With LC-ωPBE, we obtain for a neutral Br vacancy (site 2 of 2) in NaLiSn2Br6 (space group R3) (30-atom cell) (remark: doubtful) a calculated largest eigenvalue gap in the neighborhood of the Fermi level of 5.456 eV.